With DD-PBE0 on HSE06 geometries, we obtain for substitutional Re on the Si site in α-quartz silicon(IV) oxide (charge +1, spin 1, about C2 symmetry) a total spin-up minus spin-down population of the O atoms of 0.57 electrons, a total spin-up minus spin-down population of the Re atoms of 1.40 electrons and a total spin-up minus spin-down population of the Si atoms of 0.03 electrons.

With PBEsol on HSE06 geometries, we obtain for substitutional Re on the Ti site in antiferrodistortive strontium titanium trioxide (charge +2, spin 1/2, about C1 symmetry) (remark: some of the distortion may be the host's own) a total spin-up minus spin-down population of the O atoms of 0.30 electrons, a total spin-up minus spin-down population of the Re atoms of 0.49 electrons, a total spin-up minus spin-down population of the Sr atoms of 0.02 electrons and a total spin-up minus spin-down population of the Ti atoms of 0.20 electrons.

Calculations on the complex formed by substitutional Y on the Zr site and substitutional Ta on the Zr site in m-zirconium(IV) oxide (charge +1, spin 1/2, about C1 symmetry) with HSE yield a total spin-up minus spin-down population of the O atoms of 1.04 electrons, a total spin-up minus spin-down population of the Ta atoms of 0.00 electrons, a total spin-up minus spin-down population of the Y atoms of -0.01 electrons and a total spin-up minus spin-down population of the Zr atoms of -0.04 electrons.